compound; symmetry; case; functional; result
SrMnIrP2; I-4m2; 193Ir Mössbauer parameters; r2SCAN; isomer shift against Ir metal (Ir) -0.15 mm/s
NiZn3; P63/mmc; -; r2SCAN; "interband ε2 (3 eV) 25; interband ε2 (5 eV) 9.8"